{"compound": "Ga4PtNiLi", "space_group": "P4/mmm", "system": "neutral V(Li) defect", "method": "r²SCAN", "formation energy of a vacancy of the most electropositive element [eV]": 1.03, "vacancy-induced change in total magnetic moment [μ_B]": 0.00}